r2SCAN-D4//ωB97X-D3(BJ) predicts that the gas-phase dissociation NbF4(OtBu) → NbF4 + OtBu (remark: not checked against measurements) has a 0 K bond dissociation energy of 4.13 eV.
B2GP-PLYP-D3(BJ)//ωB97X-D3(BJ) gives the gas-phase dissociation Mo(vtms)(CO)5 → Mo(CO)5 + SiMe3(vinyl) (vtms: vinyltrimethylsilane) (remark: not checked against measurements) a 0 K bond dissociation energy of 1.39 eV.
PBE0-D3(BJ)//ωB97X-D3(BJ) predicts that the gas-phase dissociation Ti(SiMe3)(OMe)3 → Ti(SiMe3)(OMe)2 + OCH3 (remark: not checked against measurements) has a 0 K bond dissociation energy of 4.32 eV.
ωB97M-V//ωB97X-D3(BJ) gives the gas-phase dissociation W(CO)5(NMe3) → W(CO)5 + NMe3 (remark: not checked against measurements) a 0 K bond dissociation energy of 1.55 eV.